First-principles data

Task: estimate the DFT-PBEsol result for a SrAg2As2(100) slab (P4/nmm, #129) (8.8 Å thick film).
Answer: average DOS within approximately ±0.2 eV of the Fermi level 0.432 states/eV per atom

Q: What does DFT-r2SCAN give for a Pt2Si3(0001) slab (P63/mmc, #194) (12.1 Å thick film)?
A: The average DOS within approximately ±0.2 eV of the Fermi level is 0.288 states/eV per atom.

Task: estimate the DFT-PBEsol result for a (100) film of Ni2GeSi (about 9 Å thick, with Pd for the outermost Ge).
Answer: average DOS within approximately ±0.2 eV of the Fermi level 0.497 states/eV per atom

Task: estimate the DFT-PBEsol result for a PtNiSi(110) slab (F-43m, #216) (3.9 Å thick film).
Answer: average DOS within approximately ±0.2 eV of the Fermi level 0.550 states/eV per atom

Q: What does DFT (LDA) give for a CdMnSSe(11-20) slab (R3m, #160) (5.7 Å thick film) (remark: not the ground state)?
A: The average DOS within approximately ±0.2 eV of the Fermi level is 0.349 states/eV per atom, the near-EF spin polarization is -2.91 % and the max. atomic spin moment ms is 4.552 μ_B.

Q: What does DFT-PBE give for an InTe(001) slab (Fm-3m, #225) (12.6 Å thick film)?
A: The average DOS within approximately ±0.2 eV of the Fermi level is 0.434 states/eV per atom.

Task: estimate the DFT (LDA) result for a PtGe2(010) slab (Pnnm, #58) (12.4 Å thick film).
Answer: average DOS within approximately ±0.2 eV of the Fermi level 0.442 states/eV per atom

Task: estimate the DFT-PBEsol result for a W3Mo2(001) slab (C2/m, #12) (5.0 Å thick film).
Answer: average DOS within approximately ±0.2 eV of the Fermi level 0.972 states/eV per atom

Task: estimate the DFT-PBE result for the (100) surface of ThCr2Si2-type BaPd2As2 (I4/mmm) (6.7 Å film).
Answer: average DOS within approximately ±0.2 eV of the Fermi level 0.530 states/eV per atom

Task: estimate the DFT-PBE result for B2 IrAl (remark: doubtful).
Answer: average DOS within approximately ±0.2 eV of the Fermi level 0.236 states/eV per atom

Q: What does DFT-PBEsol give for a L21 MnRh2Sn(110) slab (8.8 Å thick film)?
A: The average DOS within approximately ±0.2 eV of the Fermi level is 0.596 states/eV per atom, the near-EF spin polarization is 21.64 % and the max. atomic spin moment ms is 3.802 μ_B.

Task: estimate the DFT-PBEsol result for the (100) surface of TiRuO4 (Cmmm) (9.7 Å film).
Answer: average DOS within approximately ±0.2 eV of the Fermi level 0.542 states/eV per atom and near-EF spin polarization -18.61 %

Task: estimate the DFT-PBEsol result for a Hf2ZrCN(11-20) slab (R3m, #160) (9.7 Å thick film).
Answer: average DOS within approximately ±0.2 eV of the Fermi level 0.689 states/eV per atom

Q: What does DFT-PBEsol give for a Ti2SiGe(010) slab (C2/m, #12) (3.6 Å thick film)?
A: The average DOS within approximately ±0.2 eV of the Fermi level is 1.587 states/eV per atom.

Q: What does DFT (LDA) give for a 2D slab of As (Cmce, #64) (layer count 5)?
A: The average DOS within approximately ±0.2 eV of the Fermi level is 0.078 states/eV per atom.

Task: estimate the DFT-PBE result for a sheet of BiTaS4 (Cm) (2 layers) (remark: doubtful: the cells may differ in a second way, such as a distortion that only some of them made, so their differences needn't come from the stated change).
Answer: average DOS within approximately ±0.2 eV of the Fermi level 0.313 states/eV per atom